{"compound": "Ru(0001)-p(2×2)-O (θ = 1/4, hcp sites)", "system": "surface Ru atom (bonded to H and 9 Ru; 1.2 Å below the adsorbate-free surface's top heavy atom) beside intact adsorbed Pt(MeCp)Me3, adsorption density 0.99 nm⁻²", "method": "r2SCAN ΔSCF on r2SCAN+rVV10 geometries", "remark": "its lab check passed, but had no case like this; partly dissociated, with a bond stretched by over 18%", "Ru 3d5/2 binding energy (referenced to the Fermi level, calibrated to one measured line) [eV]": 279.60, "XPS chemical shift of Ru 3d5/2 from the substrate component [eV]": -0.39, "Ru 3d5/2 XPS shift due to initial-state effects, measured from the substrate's own peak [eV]": -0.36, "final-state (screening) contribution to the Ru 3d5/2 binding energy shift from the substrate line [eV]": -0.03}
{"compound": "bare RuAl(110)", "system": "surface Ru atom (bonded to 6 Al and 4 Ru, and to N of the adsorbate; 0.1 Å above the adsorbate-free surface's top heavy atom) beside intact adsorbed EtNH2, coverage 1.00 per nm²", "method": "PBEsol ΔSCF on r2SCAN+rVV10 geometries", "remark": "its lab check passed, but had no case like this; its calibration, in a metal, may not carry over", "Ru 3d5/2 binding energy (referenced to the Fermi level, calibrated to one measured line) [eV]": 278.89}
{"compound": "bare TiN(100)", "system": "Ru atom (bonded to 8 C) of intact adsorbed RuCpEt(CO)2, coverage 0.86 per nm²", "method": "PBEsol ΔSCF on r2SCAN+rVV10 geometries", "remark": "its lab check passed, but had no case like this; its calibration, in a metal, may not carry over; less sure for a transition metal in a compound", "Ru 3d5/2 binding energy (referenced to the Fermi level, calibrated to one measured line) [eV]": 280.96}